Computed values

Pd₃SrP (space group No. 6); GGA-PBEsol; N(E) within ~0.4 eV of EF 0.406 states/eV per atom
Co₂Ir₂Ru, thin (0001)-oriented layer, around 10 Å in thickness, indices relative to the ordered structure's axes, outermost Ir exchanged for Ag; r2SCAN meta-GGA; N(E) within ~0.2 eV of EF 0.984 states/eV per atom; spin polarization near EF -20.60 %; maximum local spin moment 1.919 Bohr magnetons